| formula | space group | functional | result |
|---|---|---|---|
| ZrRuAl$_{2}$ | P4/mmm, #123 | r²SCAN | interband contribution to ε$_{2}$ at 0.5 eV 30; interband contribution to ε$_{2}$ at 0.75 eV 19; interband contribution to ε$_{2}$ at 1 eV 13; interband contribution to ε$_{2}$ at 1.25 eV 16; interband contribution to ε$_{2}$ at 1.5 eV 15; interband contribution to ε$_{2}$ at 2 eV 9.7 |
| ScCoRhSn | F$\bar{4}$3m, #216 | r²SCAN | density of electronic states at ε$_{F}$ 0.28 per eV per atom |
| TlZnPdF$_{6}$ | Imma, #74 | r²SCAN | maximum sphere-projected spin moment 0.53 Bohr magnetons; splitting between spin-up and spin-down bands averaged over the top 1 eV of filled states 0.003 eV; average spin splitting in the lowest 1 eV of unoccupied states 0.030 eV; stabilization energy of the best altermagnetic state over the best competing magnetic state -0.1 meV per magnetic atom |
| spinel MgGa$_{2}$O$_{4}$ | Fd$\bar{3}$m, #227 | GW (G0W0@r2SCAN) | computed VBM–CBM gap 6.0 eV |
| Sc$_{3}$Zr$_{8}$ | C2/m, #12 | r²SCAN | bare Drude plasma energy 3.07 eV; smallest eigenvalue of the unscreened plasma frequency tensor 2.94 eV; lowest bulk plasmon energy 7.48 eV; quasi-static Q$_{LSPR}$ (−ε$_{1}$/ε$_{2}$) at 633 nm 0.36; solar absorptance α$_{s}$ (opaque) 37 %; visible transmittance T$_{vis}$ at a film thickness of 10 nm 28 % |
| Cd3ZnTe4 | P-43m | GW (G0W0@r2SCAN) | computed min. direct gap 1.89 eV; quasiparticle residue at the top of the valence band 0.78; quasiparticle weight at the conduction band minimum 0.80; computed band gap including spin-orbit coupling 1.63 eV; computed lowest direct energy gap with spin–orbit effects 1.63 eV |
| SrFe(PO4)F2 | P21/c | r2SCAN+U | B/G 2.17; longitudinal wave speed c$_{L}$ 6.01 km/s; S-wave velocity V$_{S}$ 3.21 km/s; v$_{m}$ 3.59 km/s; Debye temperature θ$_{D}$ 465 K; minimum phonon thermal conductivity 1.3 W m⁻¹ K⁻¹ |
| KCo(HCO$_{2}$)$_{3}$ | P6$_{3}$22, #182 | r2SCAN+U | magnitude of the Co quadrupole coupling constant 100 MHz; max. NQR freq. (Co) 21.5 MHz; main component V$_{zz}$ of the EFG tensor at H 2.55 ×10²¹ V/m²; hydrogen electric field gradient (EFG) asymmetry parameter 0.03; magnitude of the H quadrupole coupling constant 0.176 MHz; max. NQR freq. (H) 0.133 MHz |
| SrCrF$_{5}$ | P2$_{1}$/c, #14 | HSE06 | computed min. direct gap 5.14 eV |
| La$_{4}$GeSi | C2/c, #15 | r²SCAN | lanthanum 5d occupation number per atom 2.2; occupied La 5d band center relative to the Fermi level -1.44 eV; lanthanum 4f occupation number per atom 0.1; occupied La 4f band center relative to the Fermi level -1.13 eV; germanium 4s occupation number per atom 1.4; occupied Ge 4s band center relative to the Fermi level -8.03 eV |
| Y$_{2}$Rh$_{2}$Si$_{3}$ | Cmcm, #63 | r²SCAN | CIE L* 73; CIELAB a* 4; CIE b* 1; CIELAB chroma C* 4 |
| CrMn$_{3}$N | Pmn2$_{1}$, #31 | r²SCAN | net magnetization 0.051 T; spin polarization ratio at the Fermi level 22 % |